First-principles data

Crystal; Space group; Theory; Formation energy [eV atom⁻¹]
ordered Sc0.5In0.25Al0.25N; P4/mmm, no. 123; MACE-MPA-0+D3(BJ) (machine-learned potential); -1.27